Computed values

We ran r2SCAN on monoclinic Pb$_{24}$O$_{47}$F [Pm] (NSP calculation) and found that its heat of formation is -0.94 eV atom⁻¹.